Task: estimate the r2SCAN+U+V result for ordered Ba0.5Ca0.5TcO3 (space group Pmc21, no. 26) (element: Tc).
Answer: mean r2SCAN linear-response U 4.70 eV and average intersite interaction V with the ligands from r2SCAN linear-response theory 1.38 eV

Q: What does r2SCAN+U+V give for FeSO4 (space group Pnma) (element: Fe)?
A: The mean r2SCAN linear-response U is 7.18 eV and the average intersite interaction V with the ligands from r2SCAN linear-response theory is 1.16 eV.

Task: estimate the r2SCAN+U+V result for NaMnF3 (space group R3m, no. 160) (element: Mn).
Answer: mean r2SCAN linear-response U 4.93 eV and average intersite interaction V with the ligands from r2SCAN linear-response theory 0.88 eV

Q: What does r2SCAN+U+V give for KOs2O5(OH) (space group C2, no. 5) (element: Os)?
A: The mean r2SCAN linear-response U is 4.40 eV and the average intersite interaction V with the ligands from r2SCAN linear-response theory is 1.22 eV.